r2SCAN+rVV10 gives the 180° domain wall on (100) in polar orthorhombic (Pca21) Hf0.5Zr0.5O2 (with the tetragonal pattern kept and the polar layers shifted by half a cell, cations ordered in planes that alternate along c) an avg. Hf bond length, mid-domain of 2.144 Å, an avg. Zr bond length, mid-domain of 2.160 Å, a mean bond distance around Hf atoms at the domain wall of 2.155 Å, a mean bond distance around Zr atoms at the domain wall of 2.170 Å, a mean bond length of Hf at the moving wall's transition state of 2.130 Å and a mean bond length of Zr at the moving wall's transition state of 2.167 Å.
r2SCAN+rVV10 predicts that the 180° domain wall on (010) in polar orthorhombic (Pca21) HfO2 (biaxially strained by -3% in the plane normal to the polar axis, with the tetragonal pattern kept and the polar layers offset by half a cell) has an avg. Hf bond length, mid-domain of 2.117 Å, a mean bond distance around Hf atoms at the domain wall of 2.150 Å and a mean bond length of Hf at the moving wall's transition state of 2.179 Å.